FeInO₃ (R3̄, #148); r2SCAN+U; elastic constant C11 325 GPa; elastic constant C12 164 GPa; elastic constant C13 129 GPa; elastic constant C33 270 GPa; elastic constant C44 74.2 GPa; elastic constant C14 9.8 GPa
SrPt2As2 (P21/c); r2SCAN; ρλ along the worst axis 40.4 ×10⁻¹⁶ Ω m²
Sr₂Am(PO₄)₂ (R3̄m, #166); r2SCAN; conduction-band density-of-states effective mass 0.28 mₑ; effective DOS N_c (T = 300 K) 3.7e+18 per cm³; gap to the next-higher conduction band in the same spin channel 0.95 eV; exchange splitting between the conduction band minima of the two spin channels 0.44 eV; hole effective mass m_h* 33 mₑ; hole density-of-states effective mass 22 mₑ
Sr₂HgNpS₅ (Cmc2₁, #36); HSE06; calculated smallest valence-to-conduction band separation at the same k-point 2.19 eV
Co₄Pt₅ (I4/mmm, #139); r2SCAN; closest Co–Co contact distance 2.53 Å; distance between the nearest cobalt and platinum atoms 2.63 Å; closest Pt–Pt contact distance 2.63 Å
Y₆Te₂S (C2/m, #12); r2SCAN+rVV10; DOS at E_F with SOC 0.75 per eV per atom
CaAu₈Ga₄ (I4/mmm, #139); r2SCAN; mean atomic volume 18.0 Å^3/atom
SnGe₄Te₄Se (R3m, #160); r2SCAN+rVV10; ∂E_g/∂p -38.1 meV/GPa; calculated derivative of the band gap with respect to ln V 1.30 eV; calculated hydrostatic deformation potential of the lowest direct gap (dE/d ln V) 3.26 eV; bulk modulus B 34.1 GPa
C6H4CuN4O2 (P21/c); r2SCAN+rVV10; energy offset ΔE to the next same-spin valence band 0.12 eV
C₆H₅BF₂O₂ (P2₁/c, #14); r2SCAN + spin-orbit coupling; VB spin splitting 0.00 meV; linear-in-k valence-band spin-splitting parameter 0.00 eV Å; SOC-induced conduction-band spin splitting 0.00 meV; spin-splitting strength α in the conduction band 0.00 eV Å
Pd₈ZnAs₂ (Cm, #8); r2SCAN; elastic constant C44 29.0 GPa; elastic constant C55 18.5 GPa; elastic constant C66 40.4 GPa; elastic constant C15 -11.5 GPa; elastic constant C25 3.7 GPa; elastic constant C35 14.7 GPa
CsKPtF6 (P-31c); r2SCAN + spin-orbit coupling; VB spin splitting 0.00 meV; linear-in-k valence-band spin-splitting parameter 0.00 eV Å; SOC-induced conduction-band spin splitting 0.00 meV; spin-splitting strength α in the conduction band 0.00 eV Å
silicon monotelluride (P3̄m1, #164); r2SCAN+rVV10; imaginary dielectric function ε_2 (interband only) at 3 eV 13; imaginary dielectric function ε_2 (interband only) at 5 eV 9.5
Y₅CoTe₂ (Pnma, #62); r2SCAN+rVV10; mean atomic volume 26.4 Å^3/atom
Ba₄Sr₄Cu₇CoO₂₄ (Cm, #8); r2SCAN; O 2p orbital occupancy per atom 5.0; band center ε_2p − E_F of occupied O states -2.10 eV
Nb2IrGa3 (P63/mmc); r2SCAN (remark: metallic, and in good metals electrons carry most of the heat); ratio of bulk modulus to shear modulus 2.11; compressional wave velocity 5.46 km/s; transverse speed of sound 2.94 km/s; mean sound speed 3.28 km/s; Debye temperature θ_D 393 K; minimal lattice thermal conductivity (k_min) 1.0 W/m-K
Y₆Pd₅Cu (Cmmm, #65); r2SCAN; density of states at the Fermi level 0.60 per eV per atom
pyrite-type platinum dibismuthide; r2SCAN+rVV10; Pt 5d orbital occupancy per atom 9.0; band center ε_5d − E_F of occupied Pt states -3.50 eV; Bi 6s orbital occupancy per atom 1.8; band center ε_6s − E_F of occupied Bi states -10.98 eV; Bi 6p orbital occupancy per atom 3.1; band center ε_6p − E_F of occupied Bi states -3.05 eV
Nb4SnGeB2 (P-6m2); r2SCAN; reflectivity (450 nm) 50 %; reflectivity (550 nm) 46 %; reflectivity (633 nm) 44 %; reflectivity (650 nm) 45 %
NbMnSi (P6̄2m, #189); r2SCAN; electric field gradient V_zz at Nb -2.14 ×10²¹ V/m²; electric field gradient asymmetry η at the niobium nucleus 0.06; size of the Nb NMR quadrupolar coupling C_Q 16.6 MHz; highest Nb NQR frequency 2.77 MHz; electric field gradient V_zz at Mn -0.87 ×10²¹ V/m²; electric field gradient asymmetry η at the manganese nucleus 0.44
K₄BiNp₃S₈ (R3̄m, #166); r2SCAN+rVV10 shifted to the HSE06 gap; static refractive index n(0) 2.45; clamped-ion dielectric permittivity ε(∞) 6.00; real refractive index (589 nm) 2.42; Δn(λ → ∞) 0.358; birefringence at a wavelength of 589 nm 0.088; photon energy hν at the 1 per micron onset of direct absorption 1.65 eV
CaBi3 (Cmcm); r2SCAN+rVV10; unscreened free-electron (Drude) plasma energy 5.62 eV; minimum unscreened ħω_p over polarizations 4.53 eV; lowest-energy plasmon 13.51 eV; plasmonic FOM (−Re ε/Im ε) at 633 nm 0.99; solar absorptivity of the opaque material 24 %; VLT (10 nm film) 27 %
UPt₂Si₂ (C2/m, #12); r2SCAN; magnetization M 0.00 μB per atom
LuMn₂Si₂ (I4/mmm, #139); r2SCAN; mean net atomic charge of Lu from Bader analysis 1.65 e; mean net atomic charge of Mn from Bader analysis 0.12 e; mean net atomic charge of Si from Bader analysis -0.95 e